compound, symmetry, system, method, ⟨dNN⟩ [Å], film thickness measured between the outermost atomic centers [Å], closest atom–atom distance [Å]
Fe3Co2 intermetallic, Fmmm, "(010) face, 7.9 Å slab", DFT (PBEsol), 2.386, 6.073, 2.342